DFT results

Sn-doped t-HfO₂ (P42/nmc) with 6.25% cation substitution and 1.56% of O sites vacant, the vacancies left uncompensated (cell and ions relaxed to zero stress, single Hf₃₀Sn₂O₆₃ SQS cell) was studied in r2SCAN+rVV10 (remark: the tetragonal cell is distorted, and is tetragonal only on average), where its effective coordination number of Sn equals 4.7, its mean bond length of Sn equals 2.097 Å, its effective coordination number of Hf equals 6.5, its mean bond length of Hf equals 2.128 Å, its effective coordination number of O equals 3.3 and its mean bond length of O equals 2.128 Å.
Ba₄Sn₃O₁₀ (Ruddlesden-Popper) (fully relaxed, space group I4/mmm) was studied in r2SCAN+rVV10 (remark: not checked against measurements), where its effective coordination number of Sn equals 6, its largest displacement of Sn from its ideal site equals 0.02 Å and its largest displacement of O from its ideal site equals 0.02 Å.
Within r2SCAN+rVV10, tin-doped o-ZrO₂ (Pbcn), dopant content 25% of cation sites (cell and ions relaxed to zero stress, single Zr₂₄Sn₈O₆₄ SQS cell) is found to have an effective coordination number of Sn of 5.9, a mean bond length of Sn of 2.069 Å, an effective coordination number of Zr of 5.8, a mean bond length of Zr of 2.095 Å, an effective coordination number of O of 2.9 and a mean bond length of O of 2.088 Å.
Within r2SCAN+rVV10, Sn-doped rutile TiO₂ (1 Sn replacing Ti in 8 formula units) (coherent (101) epilayer on MoO₂ substrate, SG P1) (remark: not checked against measurements; for one orientation of the dopants) is found to have an effective coordination number of Sn of 6, a largest displacement of Sn from its ideal site of 0.01 Å and a largest displacement of O from its ideal site of 0.11 Å.
Within r2SCAN+rVV10, Sn-doped monoclinic Hf₀.₅Zr₀.₅O₂ (P21/c) with 6.25% of cation sites doped and uncompensated O vacancies on 3.12% of O sites (cell and ions relaxed to zero stress, single Hf₁₅Zr₁₅Sn₂O₆₂ SQS cell) is found to have an effective coordination number of Sn of 4.1, a mean bond length of Sn of 2.208 Å, an effective coordination number of Hf of 6.6, a mean bond length of Hf of 2.125 Å, an effective coordination number of Zr of 6.5 and a mean bond length of Zr of 2.134 Å.
Within r2SCAN+rVV10, a (101) superlattice of rutile TiO2 and SnO2 (1 and 1 cation planes in turn, stress-free, space group Pc) (remark: not checked against measurements) is found to have an effective coordination number of Sn of 6, a largest displacement of Sn from its ideal site of 0.01 Å and a largest displacement of O from its ideal site of 0.09 Å.
Within r2SCAN+rVV10, Sn-substituted Pbcn Hf₀.₅Zr₀.₅O₂ (6.25% of cation sites) containing uncompensated O-site vacancies on 1.56% of O sites (cell and ions relaxed to zero stress, single Hf₁₅Zr₁₅Sn₂O₆₃ SQS cell) is found to have an effective coordination number of Sn of 5.1, a mean bond length of Sn of 2.131 Å, an effective coordination number of Hf of 5.8, a mean bond length of Hf of 2.077 Å, an effective coordination number of Zr of 5.7 and a mean bond length of Zr of 2.093 Å.
the perovskite compound SrSnO₃ (unstressed Pnma phase) was studied in r2SCAN+rVV10 (remark: not checked against measurements), where its effective coordination number of Sn equals 6, its largest displacement of Sn from its ideal site equals 0.00 Å and its largest displacement of O from its ideal site equals 0.40 Å.
Within r2SCAN+rVV10, the antipolar Pbca phase of Hf₀.₅Zr₀.₅O₂ with 6.25% Sn substitution on the cation sublattice (cell and ions relaxed to zero stress, single Hf₁₅Zr₁₅Sn₂O₆₄ SQS cell) is found to have an effective coordination number of Sn of 6.9, a mean bond length of Sn of 2.130 Å, an effective coordination number of Hf of 6.9, a mean bond length of Hf of 2.136 Å, an effective coordination number of Zr of 6.8 and a mean bond length of Zr of 2.148 Å.
rutile TiO2 with 1 Sn for Ti in 8 formula units ((110) film at +2% biaxial strain, space group Cm) was studied in r2SCAN+rVV10 (remark: not checked against measurements), where its effective coordination number of Sn equals 6, its largest displacement of Sn from its ideal site equals 0.01 Å and its largest displacement of O from its ideal site equals 0.09 Å.
Sn-doped tetragonal ZrO₂ (P42/nmc) with 3.12% of the cation sites substituted (cell and ions relaxed to zero stress, single Zr₃₁SnO₆₄ SQS cell) was studied in r2SCAN+rVV10, where its effective coordination number of Sn equals 5.2, its mean bond length of Sn equals 2.053 Å, its effective coordination number of Zr equals 6.6, its mean bond length of Zr equals 2.154 Å, its effective coordination number of O equals 3.3 and its mean bond length of O equals 2.152 Å.
Within r2SCAN+rVV10, Hf₀.₅Zr₀.₅O₂:Sn (6.25 cat%) in the monoclinic P21/c phase (coherent with the (111) plane of the polar phase at 0% biaxial strain, in its own most stable orientation, one SQS supercell (Hf₁₅Zr₁₅Sn₂O₆₄)) (remark: the monoclinic phase is strongly distorted) is found to have an effective coordination number of Sn of 5.9, a mean bond length of Sn of 2.072 Å, an effective coordination number of Hf of 6.2, a mean bond length of Hf of 2.116 Å, an effective coordination number of Zr of 6.2 and a mean bond length of Zr of 2.125 Å.
Within r2SCAN+rVV10, tin-doped o-HfO₂ (Pbcn), dopant content 25% of cation sites (cell and ions relaxed to zero stress, single Hf₂₄Sn₈O₆₄ SQS cell) is found to have an effective coordination number of Sn of 5.9, a mean bond length of Sn of 2.067 Å, an effective coordination number of Hf of 5.8, a mean bond length of Hf of 2.080 Å, an effective coordination number of O of 2.9 and a mean bond length of O of 2.077 Å.
Within r2SCAN+rVV10, tin-doped o-HfO₂ (Pbcn), dopant content 18.8% of cation sites (cell and ions relaxed to zero stress, single Hf₂₆Sn₆O₆₄ SQS cell) is found to have an effective coordination number of Sn of 5.9, a mean bond length of Sn of 2.067 Å, an effective coordination number of Hf of 5.8, a mean bond length of Hf of 2.080 Å, an effective coordination number of O of 2.9 and a mean bond length of O of 2.078 Å.
a perovskite-type SrTiO₃/SrSnO₃ superlattice with (111) interfaces (1 cation layers alternating with 1, no applied stress, P21/c space group) was studied in r2SCAN+rVV10 (remark: not checked against measurements), where its effective coordination number of Sn equals 6, its largest displacement of Sn from its ideal site equals 0.00 Å, its mean bond length of Ti equals 1.956 Å, its shortest bond of Ti equals 1.955 Å, its effective coordination number of Ti equals 6 and its largest displacement of Ti from its ideal site equals 0.00 Å.
Sn-doped t-ZrO₂ (P42/nmc) with 6.25% cation substitution and 1.56% of O sites vacant, the vacancies left uncompensated (cell and ions relaxed to zero stress, single Zr₃₀Sn₂O₆₃ SQS cell) was studied in r2SCAN+rVV10, where its effective coordination number of Sn equals 4.9, its mean bond length of Sn equals 2.118 Å, its effective coordination number of Zr equals 6.5, its mean bond length of Zr equals 2.147 Å, its effective coordination number of O equals 3.2 and its mean bond length of O equals 2.145 Å.
Ca₃Sn₂O₇ (Ruddlesden-Popper) (stress-free, space group Cmc21) was studied in r2SCAN+rVV10 (remark: not checked against measurements), where its effective coordination number of Sn equals 6, its largest displacement of Sn from its ideal site equals 0.10 Å and its largest displacement of O from its ideal site equals 0.66 Å.
Within r2SCAN+rVV10, tetragonal (P42/nmc) HfO2 with Sn on 12.5% of the cation sites (stress-free, one quasi-random Hf28Sn4O64 cell) (remark: the tetragonal cell is distorted, and is tetragonal only on average) is found to have an effective coordination number of Sn of 5.7, a mean bond length of Sn of 2.062 Å, an effective coordination number of Hf of 6.4, a mean bond length of Hf of 2.127 Å, an effective coordination number of O of 3.2 and a mean bond length of O of 2.119 Å.